First-principles data

We ran HSE06 hybrid DFT on ordered PbS₀.₅Te₀.₅ (112̄0) in R3̄m, rhombohedral (4.4 Å thin film) and found that its electron affinity (EA) is 3.09 eV.

We ran HSE06@PBE on La2YLuO6 in P3m1 and found that its theoretical minimum vertical band gap is 6.168 eV.

When layered alpha-LiAlO₂ (112̄0) (11.2 Å thin film) is calculated with PBE+D3(BJ) (remark: doubtful: it includes the strain energy of another functional's geometry), the surface energy γ is 2.78 J/m2.

When a neutral C vacancy in BaC₂N₂S₂ in C2/c, monoclinic (relative to the pure elements, supercell of 28 atoms) is calculated with PET-OMat-S (machine-learned potential), the formation enthalpy is 2.15 eV.

We ran r2SCAN meta-GGA on γ′-Cu₃Al (100) (6.3 Å thin film) and found that its electron work function is 4.83 eV.

We ran MACE-MPA-0 (machine-learned potential) on CaZn₅ in P6/mmm, hexagonal and found that its cell volume per atom is 17.7 Å³ per atom.

We ran DFT (PBE) on ScGaO₃ (112̄0) in R3c, rhombohedral (5.2 Å thin film) and found that its theoretical minimum vertical band gap is 2.716 eV.

When the (11-20) surface of CuPt-ordered Ga2AsSb in R3m (6.3 Å film) is calculated with DFT (PBEsol) (remark: doubtful), the density of states N(E) averaged over approximately E_F ± 0.2 eV is 0.079 states/eV per atom.

When a neutral Al vacancy in In₂GaAlP₄ in I4̄, tetragonal (periodic cell with 32 atoms) is calculated with DFT (PBEsol), the average outward displacement of the defect's nearest neighbors is -0.232 Å and the maximum atomic displacement in the host lattice is 0.232 Å.

When tetragonal rutile VO₂ (001) (4.3 Å thin film) is calculated with vdW-DF2, the density of states N(E) averaged over approximately E_F ± 0.2 eV is 0.268 states/eV per atom, the spin polarization near E_F is 99.65 % and the largest local spin magnetic moment μ_spin is 0.818 μ_B.

We ran PET-MAD-S 1.6 (machine-learned potential) on Pb-site Ga in PbSi₃C₄ in P3m1, trigonal (1 out of 4) and found that its ΔE_sub is -3.33 eV.

When an ultrathin sheet of SnPtS₂Se₂ in P2/m, monoclinic (1-layer) is calculated with r2SCAN+rVV10, the heat of formation is -0.46 eV per atom.

We ran SevenNet-l3i5+D3(BJ) (machine-learned potential) on Zn₈S₆SeTe in Cm, monoclinic and found that its isotropic shear modulus μ (Hill approximation) is 23.90 GPa, its E_VRH is 64.31 GPa, its ν (Hill average) is 0.345, its polycrystalline longitudinal elastic wave velocity v_l is 4.707 km s⁻¹, its speed of sound (shear waves, polycrystal) is 2.288 km s⁻¹ and its Debye temperature derived from elastic moduli is 277.6 K.

We ran r2SCAN meta-GGA on In-site Ge (site 3 of 3) in ordered Ga₀.₄In₀.₆As in Cm, monoclinic (1 out of 9) and found that its lattice constant a is 7.284 Å, its b-axis length is 4.202 Å, its unit cell dimension c is 17.20 Å, its average bond length at the dopant site (4 nearest neighbors) is 2.496 Å and its volume change per atom is -0.435 %.

When ordered PbTe₀.₅Se₀.₅ in P4/mmm, tetragonal is calculated with GFN1-xTB (tight binding), the compression modulus is 97 GPa.

We ran vdW-DF-C09 on O-site N (site 1 of 6) in Ti₅VO₁₀ in Amm2, orthorhombic (5% N doping) and found that its density of states N(E) averaged over approximately E_F ± 0.4 eV is 0.532 states/eV per atom, its spin polarization near E_F is 20.66 %, its cell spin magnetic moment is 4.994 μ_B and its largest local spin magnetic moment μ_spin is 1.948 μ_B.

When a sheet of SnGeS2 in Pmc21 (4 layers) is calculated with DFT (PBEsol) (remark: doubtful), the ionisation energy is 5.06 eV.

When Ta₂WRu (110) in P4/mmm, tetragonal (11.2 Å thin film) is calculated with DFT (PBEsol), the surface energy γ is 3.08 J/m2.

When an ultrathin sheet of Hf₃ZrS₂Se₄Te₂ is calculated with r2SCAN meta-GGA, the average nearest-neighbor distance ⟨d_NN⟩ is 2.640 Å, the thickness excluding van der Waals radii is 3.372 Å, the lattice constant a is 7.608 Å, the b-axis length is 13.16 Å, the avg. distance from Hf to its 6 NNs is 2.692 Å and the avg. distance from Zr to its 6 NNs is 2.725 Å.

We ran PBE+D3(BJ) on a neutral Bi vacancy (site 3 of 3) in tsumoite (BiTe) (periodic cell with 36 atoms) and found that its average outward displacement of the defect's nearest neighbors is -0.381 Å and its maximum atomic displacement in the host lattice is 0.393 Å.

We ran DFT-LDA on ordered In₀.₆Al₀.₄As (100) in Imm2, orthorhombic (6.3 Å thin film) and found that its theoretical VBM–CBM gap is 0.43 eV.

When Sc₃BiO₄S₂ in Amm2, orthorhombic is calculated with DFT (PBEsol), the harmonic mean of the directional hole effective masses is 1.265 m_0.

When ordered Mg₀.₈Cd₀.₂S (100) in I4̄m2, tetragonal (4.0 Å thin film) is calculated with DFT (PBEsol), the surface energy γ is 0.51 J/m2.

When a neutral Ba-on-In antisite in BaIn2SiGe in I4mm (25-atom cell, from the pure elements) is calculated with PW91 (remark: doubtful: it includes the strain energy of another functional's geometry), the formation enthalpy is 0.22 eV.

When PbMnCl₂I₂ in P2/m, monoclinic is calculated with PBE+D3(BJ) (remark: doubtful), the electron band mass is 3.07 m_0.

We ran PBEsol+D3(BJ) on Ga substituting for Si in PbSi2C3 in Imm2 (1 in 10) (remark: doubtful: it includes the strain energy of another functional's geometry) and found that its ΔE_sub is 2.27 eV.

We ran PBE+D3(BJ) on an ultrathin sheet of VSnS₃Se in P2₁/m, monoclinic (1-layer) and found that its cleavage energy is 0.41 J/m2.

We ran DFT (PBE) on Ga-site Pb (next to 1 Al and 3 Se) in a sheet of Al₄Ga₂Te₃Se₃ (25% Pb doping) (remark: doubtful: the moment doesn't fit the electron count, so bands are partly filled on this k-mesh) and found that its cell spin magnetic moment is 0.667 μ_B and its largest local spin magnetic moment μ_spin is 0.086 μ_B.

We ran DFT (PBE) on neutral B at an interstitial site in fct FePt (+1.6% biaxial strain in the (001) plane, 32-atom supercell) (remark: doubtful) and found that its largest local spin magnetic moment μ_spin is 3.000 μ_B.

When Bi substituting for Re in BaReO3 in Pm-3m (14.3% Bi) is calculated with r2SCAN meta-GGA, the density of states N(E) averaged over approximately E_F ± 0.4 eV is 0.453 states/eV per atom.

When ordered Al₀.₇₅In₀.₂₅N in P4̄3m, cubic is calculated with HSE06@PBE, the theoretical maximum bandgap in the neighbourhood of the Fermi energy is 3.723 eV and the theoretical HOMO-LUMO energy gap ΔE_HL is 3.723 eV.

We ran r2SCAN meta-GGA on a neutral Sb vacancy (6-fold site) in a sheet of Sb₂Se₃ (periodic cell with 30 atoms) and found that its electron work function is 5.41 eV.